Calculated properties

- BaIr2Zn2B in P4/mmm: r²SCAN volume 17.6 Å³/atom
- Co2AsO6 in Pnnm: r2SCAN+U density 5.81 g/cm³, energy above competing phases 85 meV/atom, states at Fermi level 0.24 per eV per atom
- Zr5N4Se4 in P2/m: HSE06 computed least direct gap 0.94 eV
- Ta4SbAs3 in Pmm2: r²SCAN density 12.14 g/cm³, energy above competing phases 86 meV/atom, cohesive energy 5.81 eV/atom, states at Fermi level 0.10 per eV per atom